DFT results

When the reaction O-H* + Mo(PhEt)2 → O-Mo(PhEt)(PhEt·H)* (Mo(PhEt)2 = bis(ethylbenzene)molybdenum) on amorphous HfO2 with 6.7 OH per nm² (1.19 nm² cell, gas at 10 Pa) is calculated with transition-state theory on rev-vdW-DF2//r²SCAN+rVV10 (remark: this method missed its lab check on sticking probabilities; a lower path may exist; crowded by its periodic images; one patch of a glass that a learned potential made), the Arrhenius activation energy of the reaction from the adsorbed state (250 °C) is 1.46 eV, the log10 of the rate constant of the reaction from the adsorbed state in s⁻¹ (250 °C) is -2.1, the log10 of the reverse rate constant in s⁻¹ (250 °C) is 4.0 and the log10 of the forward rate per site in s⁻¹, ignoring the reverse reaction (250 °C) is -5.9. We ran rev-vdW-DF2//r²SCAN+rVV10 on the reaction CH3S* + H2 → MeSH + H* at a full inhibitor layer of methanethiol (bound by MeSH → CH3S* + ½ H2; 6.2 per nm²) on bare TiN(100) (1.78 nm² cell) (remark: r2SCAN+rVV10 missed its lab check on layers' densities and losses) and found that its activation barrier (from the adsorbed state) is 0.97 eV, its transition-state energy (relative to the separated reactants) is 0.90 eV, its reaction energy (from the separated reactants to the adsorbed products) is 0.65 eV, its reaction energy (from the separated reactants to the separated products) is 1.53 eV and its desorption energy of the gaseous product is 0.88 eV.